Calculations on La3Sb2Te (P-3m1) with r2SCAN+rVV10 yield a colour parameter L* of 66, a colour parameter a* of -2, a CIELAB yellow-blue coordinate b* of -1 and a CIELAB chroma C* of 2.
With r2SCAN+rVV10, we obtain for ordered YTe0.75Se0.25 (R-3m, #166) a colour parameter L* of 63, a colour parameter a* of 15, a CIELAB yellow-blue coordinate b* of 31 and a CIELAB chroma C* of 35.
Calculations on MgTlP (R-3m) with r2SCAN+rVV10 yield a colour parameter L* of 70, a colour parameter a* of 2, a CIELAB yellow-blue coordinate b* of -11 and a CIELAB chroma C* of 11.
With r²SCAN, we obtain for In6IrSr2 (P-3m1, #164) a colour parameter L* of 82, a colour parameter a* of 4, a CIELAB yellow-blue coordinate b* of 5 and a CIELAB chroma C* of 7.